First-principles data

Task: estimate the r2SCAN+rVV10 result for the reaction Si-Si + HBr → Si-Br + H-Si of one molecule with one Si-Si bond in glassy SiO_x at x = 1.75 (Si40O70 structural model) (one typical site, d(Si–Si) = 2.32 Å, attacked Si bound to 3 O + 1 Si, leaving Si to 2 O + 2 Si, ∠(attacked–leaving–neighbor) = 106°, 106°, 117°) (remark: this method missed its lab check on reaction energies; the glass is a bond-switching model; other bonds change too).
Answer: ΔG of reaction at 25 °C, 1 bar per gas 2.63 eV, ΔG of reaction at 400 °C, 1 bar per gas 3.24 eV and ΔG of reaction at 900 °C, 1 bar per gas 4.02 eV

Q: What does r2SCAN+rVV10 give for the reaction As-As + H2 → As-H + H-As of one molecule with one As-As bond in As2Se3 glass (at one 2.54 Å bond picked for a low product, with the attacked As bonded to 2 Se and 1 As, and the leaving As to 2 Se and 1 As at angles of 84° and 114° to the bond) (remark: this method missed its lab check on reaction energies; a learned potential made the glass)?
A: The ΔG of reaction at 25 °C, 1 bar per gas is 0.58 eV, the ΔG of reaction at 400 °C, 1 bar per gas is 1.03 eV and the ΔG of reaction at 900 °C, 1 bar per gas is 1.62 eV.

Task: estimate the r2SCAN+rVV10 result for the reaction Mg-O + HF → Mg-F + H-O of one molecule with one Mg-O bond in MgAl2O4 glass (for cleavage of one typical Mg–O bond of length 2.2 Å, Mg center bound to 5 O, departing O bound to 2 Al and 2 Mg, angles at O of 90°, 95° and 106° to the bond) (remark: this method missed its lab check on reaction energies; a learned potential made the glass; other bonds change too; the search is unsure in glasses with a metal; the molecule falls apart with no barrier).
Answer: ΔG of reaction at 25 °C, 1 bar per gas -0.36 eV, ΔG of reaction at 400 °C, 1 bar per gas 0.22 eV and ΔG of reaction at 900 °C, 1 bar per gas 0.98 eV